First-principles data

When initially bare α-MoO3(010), after replacing 3.1 O per nm² by S (1.29 nm² supercell) is calculated with r2SCAN+rVV10 (remark: from a provisional projection; the slab may be too thin), the mean ICOHP in the starting surface of the molybdenum–oxygen back bonds that remain intact, surface Mo subsequently bonded to 1 added S is -5.58 eV and the average Mo-O back-bond ICOHP after surface modification (unbroken bonds, surface Mo with 1 added S) is -5.67 eV.
When initially bare α-Al2O3(1-102), after replacing 6.6 O per nm² by S (1.22 nm² supercell) is calculated with r2SCAN+rVV10 (remark: a rebuilt layer, which a real surface needn't reach; from a provisional projection), the mean ICOHP in the starting surface of the aluminum–oxygen back bonds that remain intact, surface Al subsequently bonded to 1 added S is -4.79 eV and the average Al-O back-bond ICOHP after surface modification (unbroken bonds, surface Al with 1 added S) is -4.79 eV.
When Br-substituted, OH-terminated amorphous Ta2O5 (rearranged, 0.8 OH nm⁻² replaced) (1.27 nm² supercell) is calculated with r2SCAN+rVV10 (remark: from a provisional projection; one patch of a glass that a learned potential made; the starting surface has a lower form), the mean ICOHP in the starting surface of the tantalum–oxygen back bonds that remain intact, surface Ta subsequently bonded to 1 added Br is -6.15 eV and the average Ta-O back-bond ICOHP after surface modification (unbroken bonds, surface Ta with 1 added Br) is -6.36 eV.
When the initially bare amorphous InGaZnO4 surface at an adsorbed HCl coverage of 7.7 nm⁻² (1.16 nm² supercell) is calculated with r2SCAN+rVV10 (remark: a rebuilt layer, which a real surface needn't reach; from a provisional projection; one patch of a glass that a learned potential made), the average ICOHP of uncleaved zinc–oxygen back bonds before the surface is modified (raised surface Zn with 3 added Cl attached) is -0.96 eV and the mean ICOHP per surviving Zn–O back bond on the modified surface (lifted surface Zn bonded to 3 of the added Cl atoms) is -1.63 eV.
When initially bare anatase TiO2(001), after adsorbing 7.0 HF per nm² (1.28 nm² cell) is calculated with r2SCAN+rVV10 (remark: a rebuilt layer, which a real surface needn't reach; from a provisional projection; the starting surface has a lower form), the mean ICOHP in the starting surface of the titanium–oxygen back bonds that remain intact, surface Ti subsequently bonded to 1 added F is -4.40 eV and the average Ti-O back-bond ICOHP after surface modification (unbroken bonds, surface Ti with 1 added F) is -4.68 eV.
We ran r2SCAN+rVV10 on the hydroxylated bixbyite Y2O3(111) surface bearing 3.1 bridging OH/nm², after 0.5 OH/nm² were substituted by Br (1.94 nm² supercell) (remark: from a provisional projection) and found that its mean ICOHP in the starting surface of the yttrium–oxygen back bonds that remain intact, surface Y subsequently bonded to 1 added Br is -3.66 eV and its average Y-O back-bond ICOHP after surface modification (unbroken bonds, surface Y with 1 added Br) is -3.74 eV.
We ran r2SCAN+rVV10 on HBr/GeO2(110) (rutile, 3.7 molecules nm⁻² adsorbed on the clean surface) (1.07 nm² supercell) (remark: from a provisional projection; sensitive to the slab's thickness) and found that its mean ICOHP in the starting surface of the germanium–oxygen back bonds that remain intact, surface Ge subsequently bonded to 1 added Br is -6.25 eV and its average Ge-O back-bond ICOHP after surface modification (unbroken bonds, surface Ge with 1 added Br) is -5.40 eV.
When a rearranged form of α-cristobalite SiO2(101) with NH2, after adsorbing 3.7 HCl per nm² (1.63 nm² cell) is calculated with r2SCAN+rVV10 (remark: from a provisional projection; the surface is metastable, as it has a lower form), the mean ICOHP in the starting surface of the silicon–oxygen back bonds that remain intact, surface Si subsequently bonded to 1 added Cl is -8.87 eV and the average Si-O back-bond ICOHP after surface modification (unbroken bonds, surface Si with 1 added Cl) is -8.99 eV.
We ran r2SCAN+rVV10 on rearranged fluorinated wurtzite ZnO(10-10) with surface F, after HF adsorption to a coverage of 4.5 nm⁻² (1.34 nm² supercell) (remark: a rebuilt layer, which a real surface needn't reach; from a provisional projection) and found that its average ICOHP of uncleaved zinc–oxygen back bonds before the surface is modified (raised surface Zn with 1 added F attached) is -2.19 eV and its mean ICOHP per surviving Zn–O back bond on the modified surface (lifted surface Zn bonded to 1 of the added F atoms) is -1.69 eV.